Ti₆SiN₄ (Cmcm, no. 63) was studied in r²SCAN, where its shear modulus μ equals 133 GPa and its Young's modulus of elasticity equals 333 GPa.

Within r²SCAN, ε-oxovanadium(V) phosphate (Cc, no. 9) (remark: without LO-TO splitting) is found to have a highest phonon wavenumber at q = 0 (without LO–TO splitting) of 1160 cm⁻¹.

dirubidium rhodizonate (RbC₃O₃) (C2/m, no. 12) was studied in r2SCAN+rVV10 (remark: with a line 74% as strong at 368 cm⁻¹), where its frequency of the most intense Raman mode in the 120–400 cm⁻¹ range equals 124 cm⁻¹.

SnNa₄Se₄ (P4̄2₁c, no. 114) was studied in r2SCAN+rVV10, where its magnetization M equals 0.0 μ_B/atom.